Computed values

Q: What does r²SCAN give for Co3PtNi4 (No. 123)?
A: The average DOS within approximately ±0.2 eV of the Fermi level is 0.936 states/eV per atom, the DOS spin polarization near E_F is -66.74 % and the highest spin magnetic moment among all atomic sites is 1.965 Bohr magnetons.

Q: What does r²SCAN give for Al5Ga2P6As (No. 160) (under an applied pressure of 3 GPa)?
A: The direction-averaged hole mass m_h (harmonic mean) is 0.405 m_e.

Task: estimate the rev-vdW-DF2 result for TaNb2WS8 (No. 44).
Answer: average DOS within approximately ±0.4 eV of the Fermi level 0.589 states/eV per atom

Q: What does r2SCAN+rVV10 give for NbRu5CoAl5 (No. 119) (under an applied pressure of 3 GPa)?
A: The average volume per atom is 13 Å^3/atom.

Q: What does DD-r2SCANH give for C4H8N10O8 (P-1) (+1.5% biaxial strain in the (001) plane)?
A: The theoretical minimum direct band gap is 5.472 eV.

Q: What does PET-OMat-S (machine-learned potential) give for TiIrCo4 (No. 216) (uniaxial ε_[001] = +2.4%, ε_⊥ = 0)?
A: The E(ε) − E(0) is 6.583 meV/atom and the stress along the uniaxial loading direction (positive for tension) is 7.016 GPa.

Task: estimate the AM05 result for Ti3FeTe6 (No. 148).
Answer: average DOS within approximately ±0.2 eV of the Fermi level 0.739 states/eV per atom

Q: What does r²SCAN give for Au6PbBi (Pmm2)?
A: The Debye temperature from elastic wave velocities is 122.0 K.

Task: estimate the optPBE-vdW result for MgRuCo2C (No. 123) (+3% biaxial strain parallel to (001)).
Answer: net magnetization 0.4 μB per atom

Q: What does r²SCAN give for Mg2RhAl3 (No. 166) (under an applied pressure of 10 GPa)?
A: The lattice parameter along the a axis is 5.103 Å, the c-axis lattice parameter is 12.21 Å, the mass density is 4.207 g/cc and the mean NN distance is 2.644 Å.

Q: What does GGA-PBEsol give for Ta2NbB4 (No. 71)?
A: The average volume per atom is 10 Å^3/atom.

Task: estimate the PET-OMat-S (machine-learned potential) result for PdSi2 (C2/m).
Answer: lowest optical phonon frequency at Γ (imaginary shown as negative) 72.01 cm-1

Q: What does GGA-PBEsol give for Rb3NbSe2Te2 (No. 42)?
A: The effective mass of electrons is 0.93 m_e.

Q: What does HISS give for Sn4C2TeSe (No. 187) (under an applied pressure of 6 GPa) (remark: doubtful)?
A: The average DOS within approximately ±0.2 eV of the Fermi level is 0.256 states/eV per atom.

Task: estimate the PET-MAD-S 1.6 (machine-learned potential) result for MgB2GeO6 (No. 148) (under an applied pressure of 2 GPa).
Answer: average volume per atom 9 Å^3/atom

Q: What does SCAN give for Mg2Zn3Se5 (Imm2) (on the lattice of Mg2Zn3S5)?
A: The theoretical minimum direct band gap is 2.851 eV.

Task: estimate the HSE result for Ga5Al2As5Sb2 (No. 160) (+1.5% [0001] uniaxial strain).
Answer: theoretical band gap 0.3 eV

Task: estimate the PBEsol+DMFT result for VRe8 (No. 139) (lattice fixed to that of VW8).
Answer: largest persistent d-electron local moment in the paramagnet 0.176 Bohr magnetons, instantaneous d-shell moment (maximum over sites) 1.754 Bohr magnetons and quasiparticle mass enhancement 1/Z 1.034

Q: What does GGA-PBEsol give for Na2Se (No. 224) (lattice fixed to that of Ag2Se)?
A: The theoretical band gap is 1.5 eV.

Task: estimate the GGA-PBEsol result for TaZnAl2 (No. 123).
Answer: ΔH_f -0.2 eV per atom

Q: What does HSE give for Ti3Rh6In2Sn (No. 71)?
A: The average volume per atom is 15 Å^3/atom.

Q: What does r²SCAN give for CsRbK4Cl6 (No. 12)?
A: The effective mass of electrons is 0.45 m_e.

Task: estimate the SevenNet-0 (machine-learned potential) result for V3Cu (No. 65) (remark: doubtful: it relaxed to a cell whose proportions differ from the given one's by over 8%).
Answer: average volume per atom 13 Å^3/atom

Task: estimate the r²SCAN result for Ca6AlGaO2 (No. 225).
Answer: mass density 2.759 g/cc, mean NN distance 2.603 Å, lattice parameter along the a axis 9.614 Å and ⟨d⟩ from the Ga site to its 12 NNs 3.399 Å